First-principles data

When Ba2SrMoO6 (P21/c) is calculated with HSE06, the calculated direct band gap is 3.69 eV and the calculated band-gap energy (incl. SOC) is 3.61 eV.
When Cs3HTe2 (#14) is calculated with r2SCAN+rVV10, the depth of the hole polaron level is 0.61 eV and the EST (hole) is 0.21 eV.
We ran r2SCAN on Li4Zr3S8 (#166) and found that its calculated density is 3.23 g/cm³, its decomposition energy (negative if stable) is 69 meV/atom and its cohesive energy of the solid is 4.81 eV per atom.
We ran HSE06+D3 on Sn2As2Se5 (#164) and found that its calculated band-gap energy is 0.26 eV.
We ran r2SCAN on Tm4SnSe3 (#139) and found that its atomic volume is 24.3 Å^3/atom.
We ran r2SCAN+U on Y7CuMn8Te8O48 (#1) and found that its G is 62 GPa and its E is 163 GPa.
When Lu6YIn5O18 (Cm) is calculated with r2SCANh, the calculated direct band gap is 3.49 eV, the calculated band-gap energy (incl. SOC) is 3.30 eV, the calculated density is 8.14 g/cm³ and the decomposition energy (negative if stable) is 50 meV/atom.
When Sr2ScIrO6 (#12) is calculated with r2SCAN, the formation energy from the elements is -2.64 eV per atom.
We ran r2SCAN on the (110) facet of zinc tetraborate (#63) and found that its surface energy γ is 0.63 J m-2.
We ran HSE06 on Y2CdS4 thiospinel and found that its calculated direct band gap is 2.11 eV and its calculated band-gap energy (incl. SOC) is 2.07 eV.
We ran r2SCAN on the (10-10) surface of Sc6MnSb2 (P-62m) and found that its ΔE_O* (r2SCAN) is -3.783 eV.
When MgZn2-type ZrTc2 is calculated with PBEsol, the G is 38 GPa and the E is 108 GPa.